First-principles data

Formula & Symmetry & System & Theory & Remark & Result \\
\hline
amorphous InGaZnO4 with 6.9 OH per nm² & - & reaction O-H* + O-SiH2(NEt2)* → (O)2SiH2* + HNEt2 (later ligand exchange; following O-H* + SiH2(NEt2)2 → O-SiH2(NEt2)* + HNEt2; the grafted Si is bonded to one O of the surface), 1.16 nm² cell & r²SCAN+rVV10 & not checked against measurements; one patch of a glass that a learned potential made & overall reaction energy to separated products, best site found 0.17 eV \\
LaRhAs & I41md & r2SCAN structure & r²SCAN + Boltzmann transport with a constant mean free path & this method missed its lab check & apparent carrier conc. n_Hall at 295 K (from magnitude of avg. RH) 2.06 ×10²² cm⁻³; Hall mobility per nanometre of carrier mean free path (T = 295 K) 1.39 cm2/V·s \\
ion-pair process e⁻ + HfCl₃(NSi₂H₆)(g) → HfCl₃⁻(g) + NSi₂H₆⁺(g, rearranged) + e⁻ & - & - & B2GP-PLYP-D3(BJ)//ωB97X-D3(BJ) & not checked against measurements & reaction threshold energy from thermochemistry at 0 K 9.60 eV \\
the gas-phase reaction Zr(SiMe3)(OMe)3 → Zr(OMe)3 + SiMe3 & - & - & CCSD(T)//PBE0-D3(BJ) & not checked against measurements & reaction enthalpy for bond cleavage at 298 K 246.4 kJ mol⁻¹ \\
a-Si₃N₄ with an areal density of 4.3 per nm² for NH₂ and 4.3 per nm² for NH & - & reaction N-H* + RuCpEt(CO)2 → N-RuEt(CO)2* + CpH (RuCpEt(CO)2 = dicarbonyl(cyclopentadienyl)(ethyl)ruthenium), surface cell area 1.16 nm², p = 10 Pa & transition-state theory on rev-vdW-DF2//r²SCAN+rVV10 & this method missed its lab check on sticking probabilities; a higher saddle may lie on the way; its edge-sharing tetrahedra may be unusually reactive; one patch of a glass that a learned potential made; the slab has a lower form & Arrhenius activation energy for reaction from the adsorbed state (250 °C) 1.45 eV; log10 of the rate constant from the adsorbed state in s⁻¹ at 250 °C -1.9; log10 of the reverse rate constant in s⁻¹ at 250 °C 9.2; log10 of the probability of reaction per gas-surface collision at 250 °C -13.9 \\
α-cristobalite SiO2(101) with 4.9 single silanols per nm² & - & Hf atom (in Cl3H2HfO3Zr; bonded to 2 O and 3 Cl) of the adsorbed product of the step Zr-O-H* + HfCl4 → Zr-O-HfCl3* + HCl (earlier: ZrCl4 binds at O-H and loses Cl as HCl, then H2O replaces the grafted group's Cl with OH, releasing HCl (three times)), coverage 0.61 per nm² & HSE06 ΔSCF on r²SCAN+rVV10 geometries & not checked against measurements; the product may have lower forms; less sure for a transition metal in a compound & EB(Hf 4f7/2) − EB(Hf 4f7/2 of Hf bonded to 4 Cl in gas-phase HfCl₄) -1.25 eV \\
periodically repeated stack of (001)-oriented TiO₂ and SiO₂ layers on a common anatase lattice & - & I-4m2 phase, stress-free 1/1 cation-layer sequence, a ≤ b along the ideal anatase cell axes & PBEsol on r²SCAN+rVV10 geometries & not checked against measurements & mean O Born charge Z* parallel to a -2.38 e; average Born effective charge of O along the b axis -2.38 e; mean cc component of the Born effective charge tensor of O -2.21 e \\
IrCl(CO)₃···SiH₂ClCH₂CHCH₂ product complex formed by gas-phase ligand exchange between Ir(CH₂CHCH₂)(CO)₃ and SiH₂Cl₂ & - & S = 0 & r²SCAN-D4//ωB97X-D3(BJ) & not checked against measurements & H_rel (298 K, separated reactants as zero) -9.2 kJ mol⁻¹ \\